formula & space group & system & functional & result \\
\hline
MnAgIn2Se4 & I-42m & Sb_Se, 1 in 16 & r²SCAN & electronic density of states near the Fermi level (within about 0.4 eV) 0.264 states/eV per atom; degree of spin polarisation around EF -30.31 %; total magnetic moment per cell 18.84 μ_B; maximum local spin moment 4.395 μ_B \\
TiNb2Mo3 (110) surface & P4/mmm & 9.0 Å film & PBEsol & electronic density of states near the Fermi level (within about 0.2 eV) 1.041 states/eV per atom \\
TaCu & - & (101) film, about 10 Å thick ({221} on the underlying cubic axes), with Ag for the outermost Cu & r²SCAN & electronic density of states near the Fermi level (within about 0.2 eV) 0.745 states/eV per atom \\
MnRu3In4Sn4 & P4 & - & PBEsol & formation energy from the elements -0.08 eV/atom \\